CaEu2Te3 [P6322] by r²SCAN+U, with Eu²⁺ and U = 5 eV => bottom of the unoccupied 4f states (r2SCAN+U) 9.3 eV, energy position of the topmost occupied 4f state from r²SCAN+U -1.0 eV
NaAgI2 [I-42d] by r²SCAN+rVV10 => heat of formation -0.80 eV/atom
GdNa3Br6 [No. 14] by r²SCAN+rVV10 => gravimetric capacity from sodium released in the initial oxidation step 114 mAh/g, first-step Na uptake capacity 19 mAh/g
BeCrO$_3$ [No. 62] by r²SCAN+U => total magnetic moment per atom 0.40 μ_B/atom
MgAl$_3$TiN$_5$ [No. 156] by hybrid DFT (HSE06) => total magnetic moment per atom 0.00 μ_B/atom
Ni$_2$CuZn [No. 225] by DFT (r2SCAN) => total magnetic moment per atom 0.00 μ_B/atom
USb$_2$ [No. 129] by DFT (r2SCAN) => heat of formation -0.55 eV/atom [experiment: formation enthalpy -176 kJ/mol (298 K)]
Li2AgF4 [Aea2] by DFT (r2SCAN) => maximum local magnetic moment 0.45 μ_B, net magnetization 0.00 T, energy of the lowest non-ferromagnetic order relative to the ferromagnetic state -66.6 meV per magnetic atom
Fe$_5$CoPd$_2$ [No. 166] by DFT (r2SCAN) => volume per atom 12.9 Å³/atom
NdBi$_2$O$_4$Br [No. 123] by DFT (PBE) => heat of formation -1.92 eV/atom
La$_2$PtSi$_3$ [No. 191] by DFT (r2SCAN) => ρ(300 K) for 8 nm × 8 nm wire from r2SCAN 101.5 micro-ohm cm
Cs$_4$BSe$_2$I$_3$ [No. 189], no spin by DFT (r2SCAN) => heat of formation -1.38 eV/atom
CsCrCl$_3$ [No. 9] by a study of an altermagnet's splitting in HSE06 (with r²SCAN+U+rVV10's k-mesh correction) => average altermagnetic splitting ⟨ΔE⟩ from HSE06 0.043 eV
Rb$_2$TiBr$_4$F$_2$ [No. 139] by r²SCAN+rVV10 => volumetric mass density 3.77 g cm⁻³, energy relative to the most stable decomposition products 34 meV atom⁻¹, E$_{coh}$ 3.89 eV/atom
Cu$_2$CoO$_4$ [No. 2] by DFT (r2SCAN) => volume per atom 10.3 Å³/atom
Zr2BSe [R-3m], no spin by DFT (r2SCAN) => incompressibility 134 GPa
NaRuO$_3$ [No. 63] by DFT (r2SCAN) => maximum local magnetic moment 1.46 μ_B, net magnetization 0.00 T, energy of the lowest non-ferromagnetic order relative to the ferromagnetic state -39 meV per magnetic atom
Ir$_2$Se$_2$BrCl [No. 10], start: r²SCAN by G₀W₀@r²SCAN => lowest direct QP gap from one-shot GW starting from r2SCAN 2.14 eV, lowest direct bandgap relative to the fundamental bandgap (one-shot GW from r2SCAN) 0.22 eV
CuMn$_2$F$_6$ [No. 14] by r²SCAN+U => theoretical electronic band gap 0.79 eV
ZnTe by DFT (PBEsol) => theoretical E$_g$ (direct) 1.23 eV [experiment: band gap 2.26 eV (cubic, 300 K)]
SrSm$_2$BeO$_5$ [No. 26] by hybrid DFT (HSE06) (remark: 4f levels left out) => theoretical E$_g$ (direct) 5.58 eV
MnI$_2$·4H$_2$O [No. 83] by DFT (r2SCAN) => magnetic polarization (J = μ_0M) from r2SCAN 0.00 T
HfTi$_2$N$_3$Br$_3$ [No. 59], gap: HSE06, wavelength: 589, thickness: 500 by PBE with independent particles and HSE06's gap => high-frequency dielectric constant ε$_∞$ in the independent-particle approximation 6.22
Mg$_4$SiN$_4$ [No. 215] by DFT (r2SCAN) => volume per atom 11.3 Å³/atom
PrAlSi$_2$ [No. 164] by DFT (r2SCAN) (remark: 4f moments left out) => total magnetic moment per atom 0.00 μ_B/atom
Nb2Os5SnB2 [P4/mbm] by DFT (PBE) => total magnetic moment per atom 0.00 μ_B/atom
Fe2Co2Ir3Pd [R3m] by DFT (r2SCAN) => heat of formation 0.00 eV/atom
CsI [No. 38] by DFT (PBE) => total magnetic moment per atom 0.00 μ_B/atom
wurtz-stannite Cu$_2$FeSiS$_4$ by DFT (r2SCAN) => shear modulus G 34 GPa, Young's modulus E 90 GPa
Ag4PrGe [No. 160] by DFT (r2SCAN) => volumetric mass density 8.89 g cm⁻³, energy relative to the most stable decomposition products 205 meV atom⁻¹, Fermi-level density of states 0.79 per eV per atom
GdNi4Si [Cmmm] by DFT (r2SCAN) => volumetric mass density 8.66 g cm⁻³, energy relative to the most stable decomposition products -52 meV atom⁻¹, E$_{coh}$ 5.11 eV/atom, Fermi-level density of states 0.60 per eV per atom
LiCdVF$_6$ [No. 163] by r²SCAN+rVV10 (remark: the magnetic order is undecided) => total magnetic moment per atom 0.22 μ_B/atom